According to r2SCAN-D4/SMD//B3LYP-D4, the aqueous oxidation of the Si-H bond of Si(GeH3)3-H (a cluster model of SiGe) by peracetic acid (3 further explicit waters, etchant at 1 mol/L, one-step oxidation) (remark: this method missed its lab check; the change with temperature is unreliable; B3LYP-D4 and ωB97M-V disagree, so the saddle may be misplaced) has a log10 of the Eyring rate per bond in s⁻¹ (80 °C, 1 mol/L of etchant) of 0.4.

According to ωB97M-V//ωB97X-D3(BJ), the dissociation of GeH2Br into GeHBr and H in the gas phase (remark: not checked against measurements) has a bond dissociation energy at 0 K of 1.86 eV.

According to HSE06 on r2SCAN geometries, an In atom (bonded to 4 O at 2.03 to 2.25 Å) in low-density amorphous InGaZnO4 (4.75 g/cm³) (non-defective cell, melt-quench realization 3) (remark: such values missed their lab check, which had only other elements; a learned potential made the glass) has a quadrupole coupling C_Q of ¹¹⁵In of 408 MHz.

According to PBEsol, diffusion of interstitial nitrogen in fcc iridium in Fm-3m (path: the lowest for long-range travel) (remark: this method missed its lab check) has a migration volume (positive if pressure raises the barrier) of 0.5 Å³, a slope of the migration barrier with tensile biaxial strain in the (111) plane (minimum over orientations) of -164 meV/%, a slope of the migration barrier with tensile biaxial strain in the (111) plane (maximum over orientations) of 31 meV/% and a slope of the migration barrier with tensile strain under uniaxial stress along [100] of -5 meV/%.

According to ωB97X-D3(BJ), the transition state of the gas-phase reaction Si(CH3)3(OCH3) + Si(OH)(OSiH3)3 → Si(CH3)3(OSi(OSiH3)3) + CH3OH (singlet path; second reactant: a molecular model of a lone silanol; surface modeled: silica) has a H-O distance (forming bond) of 1.04 Å and a H-O Mayer bond order (forming bond) of 0.74.

According to ωB97M-V/SMD//B3LYP-D4, the aqueous cleavage of the Al-O bond of Al(OH)2(H2O)-OSi(OH)3 (a cluster model of a silicate of Al) by acetic acid (3 additional explicit water molecules, 1 M etchant, pathway in which the metal first binds the incoming group) (remark: this method missed its lab check; the metal has fewer neighbors than in many solids, so may react far more easily than its film; the metal may hold too few waters; ωB97M-V's barriers on metals are below measured ones; forms with a further bridge, which can be much lower, were left out) has a gas-phase electronic part of the Gibbs energy barrier at 25 °C of 47.6 kJ/mol, a continuum solvation part of the Gibbs energy barrier at 25 °C of -1.2 kJ/mol, a zero-point part of the Gibbs energy barrier at 25 °C of -4.7 kJ/mol, a thermal enthalpy part of the Gibbs energy barrier at 25 °C of -2.7 kJ/mol and an entropic (-TΔS) part of the Gibbs energy barrier at 25 °C of 4.2 kJ/mol.

According to r2SCAN, HfO2 (polar orthorhombic Pca2₁) doped with Yb on 6.25% of the cation sublattice and charge-balanced by vacancies on 1.56% of O sites (no applied stress, one quasirandom Hf30Yb2O63 supercell, single-domain homogeneous reversal by way of the T phase (P4_2/nmc)) (remark: the same calculation in r2SCAN+rVV10 missed its lab check; the tetragonal structure is distorted; real films switch at far lower fields) has an intrinsic coercive field from the path's steepest slope (forward) of 16.9 MV/cm and an intrinsic coercive field from the path's steepest slope (backward) of 16.2 MV/cm.

According to r2SCAN, layered hexagonal (held flat) AlN with B on 25% of the cation sites (stress-free, one quasi-random Al36B12N48 cell) (remark: the same calculation in HSE06 missed its lab check) has a computed band gap (counting any defect levels) of 3.72 eV.

According to HSE06 on r2SCAN+rVV10 geometries, La-substituted wurtzite Al0.67Sc0.33N (16.7% cation-site substitution) ((0001) layer biaxially strained by 0%, one Al24Sc16La8N48 quasirandom cell, no configurational averaging) (remark: this method missed its lab check) has a computed band gap (counting any defect levels) of 3.24 eV.

According to DD-r2SCAN, a substitutional vanadium impurity in cubic carbon (C) in Fd-3m (ground-state structure at each charge state q) has a lowest principal value of the elastic dipole (positive if it expands the crystal) (charge 0) of 29.6 eV, a middle principal value of the elastic dipole (positive if it expands the crystal) (charge 0) of 29.6 eV and a highest principal value of the elastic dipole (positive if it expands the crystal) (charge 0) of 36.6 eV.

At the ωB97M-V/C-PCM//B3LYP-D4 level, the cleavage of the Ge–Si bond by HF in water for the GeH(GeH3)2-SiH3 cluster model of SiGe (3 extra explicit H2O, [etchant] = 1 M, direct route, no adduct) (remark: this method missed its lab check; the change with temperature is unreliable; ωB97M-V's barriers for Ge and SiGe are far above those from measured etch rates) shows a log10 of the Eyring rate per bond in s⁻¹ (80 °C, 1 mol/L of etchant) of -21.6.

At the r2SCAN+rVV10 level, Mo adatom at a close-packed Cu(100) step (remark: the adatom is metastable, as it's lower once it enters or rearranges the surface) shows a distance to the nearest Cu atom (at the step's foot) of 2.61 Å, a Bader charge (at the step's foot) of 0.43 e and a magnitude of its Hirshfeld spin moment (at the step's foot) of 3.67 μB.